Q: What does LAK on r2SCAN geometries give for an O atom (bonded to 3 In and 1 Zn; 2.93 Å from the defect) at an O vacancy (charge +2; the missing O was bonded to 2 In and 2 Zn; nearest metals Zn at 2.1 Å, In at 2.3 Å, Zn at 2.5 Å, In at 3.0 Å and In at 3.6 Å) in amorphous In-Zn oxide (In:Zn = 1:1) (remark: such values missed their lab check; a learned potential made the glass; includes a lasting rearrangement of the glass)?
A: The ¹⁷O quadrupolar coupling constant C_Q is -3.10 MHz.